Computed values

[harmonic transition-state theory on optB88-vdW//rev-vdW-DF2] elementary step CH2* + * → CH* + H* on TaSi2(10-12) with Si termination (remark: the same calculation in rev-vdW-DF2 missed its lab check on barriers; the surface itself rearranges): log10 of the forward rate constant in s⁻¹ (200 °C) = 7.7, log10 of the forward rate constant in s⁻¹ (300 °C) = 8.6, log10 of the forward rate constant in s⁻¹ (400 °C) = 9.3